Simulation summary

We ran SevenNet-l3i5 (machine-learned potential) on V6NiGe (space group Pm-3) and found that its compression modulus is 182 GPa. When GdCuAl4Ge2 (space group R-3m) is calculated with PET-OMat-S (machine-learned potential), the compression modulus is 71 GPa.